DFT results

formula; symmetry; system; method; remark; result; experimental value
NiWO4; No. 13; P incorporated on the O sublattice (next to 1 Ni and 2 W), 1 in 16; r2SCAN+rVV10; "not the ground state; doubtful: it includes the strain energy of another functional's geometry"; substitution energy E_sub 5.6 eV; -
BSe; R-3m; sheet, 2 layers; rev-vdW-DF2; -; valence band maximum below the vacuum level 5.5 eV; -
HfPd6Al; P4/mmm; Zr substituting for Hf, 1 in 4; PET-MAD-S 1.6 (machine-learned potential); -; substitution energy E_sub 0.1 eV; -
Ag2Te2S; C2/m; -; LDA; -; density of states N(E) averaged over approximately EF ± 0.2 eV 0.425 states/eV per atom; -
SrPdAgGe2; No. 119; Sb incorporated on the Ge sublattice, 1 in 10; HSE06; -; substitution energy E_sub -0.5 eV; -
ScNiSn; No. 189; neutral antisite Sn on the Sc sublattice, 27-atom cell; HSEsol; -; density of states N(E) averaged over approximately EF ± 0.4 eV 0.271 states/eV per atom; -
K2PdNiH6; No. 164; (11-20)-oriented surface, 5.6 Å film; r2SCAN; -; conduction band minimum below the vacuum level 1.7 eV; -
CrAu8; No. 139; (100)-oriented surface, 8.6 Å film; r2SCAN; -; "density of states N(E) averaged over approximately EF ± 0.2 eV 0.340 states/eV per atom; electron spin polarization in an energy window around EF 18.47 %; max. atomic spin moment ms 3.923 Bohr magnetons"; -
Cu3Au-type VIr3; -; As incorporated on the Ir sublattice, 4.17% As; PBEsol+DMFT; -; "largest lasting magnetic moment of any d shell in the paramagnetic regime 0.329 Bohr magnetons; largest instantaneous d-shell moment m_inst 1.850 Bohr magnetons"; -
YAlSi; -; (110) film, about 7 Å thick (on the ordered crystal's own axes), with Ga for the outermost Al; SOGGA; -; calculated bandgap 0.0 eV; -
CaHf3N4; No. 194; Cd incorporated on the Ca sublattice, 1 in 6; HSE06; doubtful: the cells may differ in a second way, such as a distortion that only some of them made, so their differences needn't come from the stated change; density of states N(E) averaged over approximately EF ± 0.4 eV 0.187 states/eV per atom; -
Cu2HgGeS3Se; No. 8; (010)-oriented surface, 11.7 Å film; HSE06; -; conduction band minimum below the vacuum level 4.6 eV; -
HfIrCu4; No. 216; Pd incorporated on the Ir sublattice, 1 in 4; r2SCAN; -; density of states N(E) averaged over approximately EF ± 0.4 eV 0.544 states/eV per atom; -
thortveitite-type In2Ge2O7; -; -; LAK; -; "calculated largest energy gap near the Fermi level 2.982 eV; calculated energy gap between occupied and unoccupied states 2.982 eV"; band gap = 4.43 eV
Mg2PtPd3; No. 65; (010)-oriented surface, 18.2 Å film; r2SCAN; -; density of states N(E) averaged over approximately EF ± 0.2 eV 0.460 states/eV per atom; -
PbSnO3; C2/m; (100) surface, 18.8 Å film; r2SCAN; -; valence band maximum below the vacuum level 6.7 eV; -
SnHg3S4; I-42m; -; optB88-vdW; -; hole conductivity effective mass (directional harmonic mean) 0.926 m0; -
Au4Cu3; No. 139; -; r2SCAN+SOC; doubtful: it includes the strain energy of another functional's geometry; E_form 0.0 eV per atom; -
Fe3Co4; No. 166; -; HSE06; -; "density of states N(E) averaged over approximately EF ± 0.4 eV 0.247 states/eV per atom; electron spin polarization in an energy window around EF -25.72 %; max. atomic spin moment ms 3.218 Bohr magnetons"; -
RuSn3Pb5; No. 38; -; LDA; -; density of states N(E) averaged over approximately EF ± 0.4 eV 0.596 states/eV per atom; -
CuAg5ZnO8; Immm; -; LDA; doubtful: it includes the strain energy of another functional's geometry; mixing enthalpy with respect to Fm-3m Cu6ZnO8 and Fm-3m Ag6ZnO8 2.040 meV/atom; -
2H-WS2; No. 194; -; rMS-RPBEl; -; "calculated largest energy gap near the Fermi level 1.174 eV; calculated energy gap between occupied and unoccupied states 1.174 eV"; band gap = 1.35 eV (2H, single crystal, 300 K, indirect, optical absorption)
In2Al4Te5Se; No. 8; -; MS-B86bl; doubtful: it includes the strain energy of another functional's geometry; E_form -0.4 eV per atom; -
stannite-type Cu2ZnSnS4; -; Cd incorporated on the Cu sublattice, 1 in 10; PET-MAD-S 1.6 (machine-learned potential); -; substitution energy E_sub 0.0 eV; -
KLi2AcBi2; P-3m1; (11-20) surface, 9.8 Å film; r2SCAN; -; calculated bandgap 1.0 eV; -
Ti3Pd5; No. 123; -; SOGGA11; -; density of states N(E) averaged over approximately EF ± 0.4 eV 0.774 states/eV per atom; -
Cu3AlTe4; No. 215; Sn incorporated on the Al sublattice, 1 in 4; LDA; doubtful: it includes the strain energy of another functional's geometry; substitution energy E_sub 1.3 eV; -
ZrNi4In; No. 216; Cd incorporated on the In sublattice, 1 in 4; rev-vdW-DF2; doubtful: it includes the strain energy of another functional's geometry; substitution energy E_sub 0.1 eV; -
BaPd5Au7; C2; -; optB88-vdW; -; density of states N(E) averaged over approximately EF ± 0.4 eV 0.502 states/eV per atom; -
HgSe; No. 62; 2D form, 3 layers; rev-vdW-DF2; -; valence band maximum below the vacuum level 5.2 eV; HgSe (F-43m): ionisation energy = 5.8 eV (photoelectric threshold)
K3H2F; No. 71; (100)-oriented surface, 9.7 Å film; PBEsol+D3(BJ); -; conduction band minimum below the vacuum level 0.8 eV; -
ordered ScPt5Sb0.5As0.5; No. 139; -; vdW-DF3-opt1; doubtful: the average over energy may be far from the value at the Fermi level itself, and can even change the other way; density of states N(E) averaged over approximately EF ± 0.4 eV 0.238 states/eV per atom; -